* the reaction CHC* → C2* + H* on Si-terminated Mo3Si(110): RPBE//rev-vdW-DF2 (remark: not checked against measurements) ΔE_rxn (species adsorbed separately) 0.61 eV
* the reaction Ni(CH2CHCH)* → Ni* + CH2CHCH* on Ni/Si-terminated NiSi(111): rev-vdW-DF2 (remark: this method puts whole depositions too far uphill) ΔE_rxn (species adsorbed separately) -0.07 eV
* Nb(110) with its terrace covered by 4.9 Cl per nm², etch step *NbCl3 + *Cl → NbCl4(g) (the Nb is an adatom, and takes Cl from the terrace), 1.23 nm² surface cell: r2SCAN+rVV10 (remark: not checked against measurements) reaction energy to the adsorbed products, before desorption 0.38 eV, energy change to the adsorbed product in its lowest-energy binding mode found -0.03 eV
* elementary step SiF₂I₂* + * → SiF₂I* + I* on CoSi₂(111) with Si termination: r2SCAN+rVV10//rev-vdW-DF2 (remark: not checked against measurements) ΔE_rxn (species adsorbed separately) -1.60 eV
* the reaction H2* + F* → HF* + H* on Si-terminated TaSi2(10-12): rev-vdW-DF2 (remark: not checked against measurements) ΔE_rxn (species adsorbed separately) 0.68 eV
* the reaction CHCHCHCHC* → CCHCHCHC* + H* on Ir(211): r2SCAN+rVV10//rev-vdW-DF2 (remark: not checked against measurements) ΔE_rxn (species adsorbed separately) -0.33 eV
* reaction H2* + Br* → HBr* + H* on Si-terminated C49-TiSi2(021) (axes a < c < b): rev-vdW-DF2 (remark: not checked against measurements) ΔE_rxn (species adsorbed separately) 0.98 eV
* elementary step HN(CH₃)₂* + * → N(CH₃)₂* + H* on Mo(111): optB88-vdW//rev-vdW-DF2 (remark: not checked against measurements) ΔE_rxn (species adsorbed separately) -0.59 eV
* *SiHOCH(CH₂N(CH₃)₂)(CH₃) dissociation to *dmap + *SiH on the Si termination of NiSi₂(111), dmap: 1-dimethylamino-2-propoxide: r2SCAN+rVV10//rev-vdW-DF2 (remark: not checked against measurements) ΔE_rxn (species adsorbed separately) -0.42 eV
* formation of W(N(CH₃)₂)* and O* from WO(N(CH₃)₂)* on the (110) surface of tungsten: r2SCAN+rVV10//rev-vdW-DF2 (remark: this method puts whole depositions too far uphill) ΔE_rxn (species adsorbed separately) 0.36 eV
* porous low-k organosilicate glass (SiCOH) with two methyl groups per three Si atoms (simulated as Si₂₇C₁₈O₄₅H₅₄), reaction Si-CH3 + H2 → Si-H + CH4 of one molecule with one Si-CH3 bond, attack at the Si of one SiO3C1 unit, 1.83 Å bond taken as typical, leaving C attached to 3 H and 1 Si at 110°, 110° and 112° to this bond: r2SCAN+rVV10 (remark: this method missed its lab check on reaction energies; the glass is a bond-switching model) overall reaction energy from the separated molecule and glass to the reacted glass and gaseous by-product (negative if exothermic) -0.04 eV
* the reaction IrCl(CO)* → IrCl* + CO* on Si-terminated IrSi(011) (axes b < a < c): r2SCAN+rVV10//rev-vdW-DF2 (remark: this method puts whole depositions too far uphill) ΔE_rxn (species adsorbed separately) 0.70 eV
* the reaction Al(acac)I* → AlI* + acac* on Al/Co-terminated CoAl(110), acac: acetylacetonate: rev-vdW-DF2 (remark: this method puts whole depositions too far uphill; a pose with a barely broken bond is lower) ΔE_rxn (species adsorbed separately) 0.62 eV
* pristine amorphous HfO₂, reaction Hf(NMe2)4 → Hf(NMe2)3* + NMe2* (Hf(NMe2)4 = tetrakis(dimethylamido)hafnium), 1.19 nm² supercell: optB88-vdW//r2SCAN+rVV10 (remark: not checked against measurements; one patch of a glass that a learned potential made; other bonds change too) E(adsorbed products) − E(separated reactants), with the surface annealed -4.30 eV
* Ru(0001) with a (2×2) overlayer of 0.25 ML O in hcp hollow sites, reaction Hf(NMe2)4 → C8H23HfN4* + H* (by C-H scission, on the surface's metal atoms; Hf(NMe2)4 = tetrakis(dimethylamido)hafnium), 1.01 nm² supercell: RPBE//r2SCAN+rVV10 (remark: not checked against measurements) reaction energy from the separated reactants to the adsorbed products 1.50 eV
* Al(N(CH₃)₂)Br* → AlBr* + N(CH₃)₂* on the Al-terminated Al₃Ta(110) surface: RPBE//rev-vdW-DF2 (remark: this method puts whole depositions too far uphill; the surface itself rearranges) ΔE_rxn (species adsorbed separately) 0.63 eV
* organosilicate glass (SiCOH) with one methyl group to three Si (modelled as Si30C10O55H30), reaction Si-CH3 + HF → Si-F + CH4 of one molecule with one Si-CH3 bond, lowest found in a search over such bonds: PBE0-D3(BJ) on r2SCAN+rVV10 geometries (remark: the same calculation in r2SCAN+rVV10 missed its lab check on reaction energies; the glass is a bond-switching model) overall reaction energy from the separated molecule and glass to the reacted glass and gaseous by-product (negative if exothermic) -1.48 eV
* splitting of adsorbed HCN into adsorbed CH and one nitrogen adatom on the silicon-terminated (210) face of TiSi (axis lengths b < c < a): rev-vdW-DF2 (remark: not checked against measurements) ΔE_rxn (species adsorbed separately) -0.57 eV
* elementary step ScCl₃* + AlCl₂* → AlCl₃* + ScCl₂* on Al/Sc-terminated Al₃Sc(111): RPBE//rev-vdW-DF2 (remark: this method puts whole depositions too far uphill) ΔE_rxn (species adsorbed separately) 0.91 eV
* OH- and NH-terminated β-Si₃N₄(0001) (6.0 OH/nm², 6.0 NH/nm²), reaction O-H* + Mo(NMe2)4 → O-Mo(NMe2)3* + HNMe2 (Mo(NMe2)4 = tetrakis(dimethylamido)molybdenum), 1.50 nm² supercell: HSE06-D3(BJ)//r2SCAN+rVV10 (remark: not checked against measurements; the slab has a lower form) net reaction energy with reactants and products at infinite separation -1.12 eV
* amorphous SiBCN with 8 at.% H (Si₂₈B₂₄N₅₄C₈H₁₀ model), reaction B-N + H2O → B-OH + H-N of one molecule with one B-N bond, for one 1.51 Å bond taken as typical, between an attacked B with 2 N and 1 C nearest neighbours and a leaving N with 1 B and 2 Si at 124° and 140° to the bond: rev-vdW-DF2 on r2SCAN+rVV10 geometries (remark: the same calculation in r2SCAN+rVV10 missed its lab check on reaction energies; the glass is a bond-switching model; this glass's gap and easiest reactions may be those of defects) reaction energy ΔE referenced to the isolated molecule and the bare glass, negative if favorable -0.25 eV
* NH₃* → NH₂* + H* step on the Ni-terminated δ-Ni₂Si(100) slab (axes b < a < c): rev-vdW-DF2 (remark: not checked against measurements) ΔE_rxn (species adsorbed separately) 0.16 eV
* elementary step COOH* + * → CO₂* + H* on RuAl(100) with Al termination: rev-vdW-DF2 (remark: not checked against measurements) ΔE_rxn (species adsorbed separately) -0.70 eV
* O₂(ads) → 2 O(ads) on Rh(111) covered with 3.0 CH₂CHCH₂ nm⁻², surface cell area 1.01 nm²: r2SCAN+rVV10//rev-vdW-DF2 (remark: not checked against measurements; the slab's lower magnetic state isn't used) ΔE_rxn (species adsorbed separately) -2.74 eV
* Mo(NH)(OH)_ads + H_ads → Mo(NH)_ads + H₂O_ads on Mo₂N(001) (β phase, Mo/N-terminated): rev-vdW-DF2 (remark: this method puts whole depositions too far uphill; the program warned about an electronic state) ΔE_rxn (species adsorbed separately) 2.01 eV
* Si(100)-(2×1), with one H on each dimer atom, etch step (*O)(*Si)(*SiH)SiH + H2O2(g) → (*Si)(*SiH)SiH(OH) + *OOH (H2O2 breaking the Si-O back bond; O inserted in one of its back bonds), 1.18 nm² cell: RPBE//r2SCAN+rVV10 (remark: not checked against measurements) relative energy of the product (separated reactants = 0) 0.95 eV
* pristine Ge(100) with tilted dimers in a p(2×2) arrangement, reaction BCl3 → BCl2* + Cl*, 1.28 nm² supercell: optB88-vdW//r2SCAN+rVV10 (remark: not checked against measurements) reaction energy from the separated reactants to the adsorbed products -1.14 eV
* Si₀.₅Ge₀.₅(100)-(2×1) surface, each dimer atom capped by one F, etch step (*Si)2(*SiF)GeF + F2(g) → (*Si)(*SiF)GeF2 + *SiF (F2 breaking the Ge-Si back bond), one Ge at the site coordinated before the step to F at 1.74 Å and Si at 2.40, 2.41 and 2.46 Å, 1.22 nm² simulation cell: r2SCAN+rVV10 (remark: not checked against measurements; one random arrangement of the alloy) energy of reaction, separated reactants to product -6.46 eV
* a-SiO₂ surface at a coverage of 4.1 Si-CH₃ nm⁻², etch step (*O)2Si(CH3)2 + HF(g) + H2O(g) → (*O)SiF(CH3)2 + *OH + H2O(g) (HF breaking the Si-O back bond, with H2O as the proton's relay), 1.45 nm² slab cell, reaction at the Si with starting bonds of 1.64 and 1.65 Å to O and 1.84 and 1.85 Å to C, of which the 1.65 Å one is cleaved: rev-vdW-DF2//r2SCAN+rVV10 (remark: not checked against measurements; one patch of a glass that a learned potential made; one site of one small amorphous model) ΔE_rxn (separated reactants → separated products, best site found) -1.27 eV
* surface reaction HI_ads + O_ads → OH_ads + I_ads on Cu(111): rev-vdW-DF2 (remark: not checked against measurements) ΔE_rxn (species adsorbed separately) -2.16 eV
* the reaction (CH3)3CNH* → (CH3)3CN* + H* on Si-terminated tetragonal MoSi2(112): rev-vdW-DF2 (remark: not checked against measurements) ΔE_rxn (species adsorbed separately) -0.22 eV
* the reaction CH2CN* → CHCN* + H* on N/Ti-terminated TiN(100): r2SCAN+rVV10//rev-vdW-DF2 (remark: not checked against measurements) ΔE_rxn (species adsorbed separately) 1.10 eV